Simulation summary

compound & symmetry & case & theory & remark & result & measured \\
\hline
trigonal Tl4V2O7 & P-3m1 & -1% uniaxial strain parallel to [1-100] & GGA-PBE & doubtful & electron effective mass 1.32 m_e & - \\
fluorite-type CoSi2 & Fm-3m & - & PET-OMAD-S (machine-learned potential) & - & bulk modulus 194 GPa & CoSi2 (Fm-3m): bulk modulus 158 GPa (298 K, 660 A film on Si(100), from fitted C11 and C12, Brillouin scattering) \\
hexagonal LiYTa & P6_3/mmc & - & PET-OMat-S (machine-learned potential) & - & shear modulus (Hill average) 19.81 GPa; Young's modulus (Hill average) 53.70 GPa; elastic constant C11 79.77 GPa; elastic constant C12 44.52 GPa; elastic constant C13 45.67 GPa; elastic constant C33 143.9 GPa & - \\
Ba3ZrTi2O9 & Pmm2 & -0.8% uniaxial strain along [010] & GGA-PBE & - & calculated smallest direct gap 2.561 eV & - \\
cubic ordered Mg2Ge0.5Si0.5O4 & F-43m & - & GGA-PBE & - & calculated band gap 4.0 eV & - \\
MoSnSe4 & - & sheet, on the lattice of VSnSe4 & WC & - & calculated band gap 0.0 eV & - \\
triclinic TaVNb2O10 & P1 & ε_biax = -4.5% in the (010) plane & HSEsol & - & calculated band gap 2.9 eV & - \\
rhombohedral CuCNO & R3m & - & PBE+D3 & - & electron effective mass 0.70 m_e & - \\
hexagonal MoReTe4 & P-6m2 & - & rVV10 & - & volume 27 Å³/atom & - \\
trigonal CrWN2 & P-3m1 & - & PET-OMat-S (machine-learned potential) & without LO-TO splitting & highest zone-center phonon 608 cm-1 & - \\
Mg3Co11As6P & Pm & - & GGA-PBE & - & largest spin moment on one atom 0.270 μB & - \\
monoclinic PdNi3SiGe3 & Pm & +3.6% axial strain along [100] at fixed cross-section & PW91 & - & calculated band gap 0.0 eV & - \\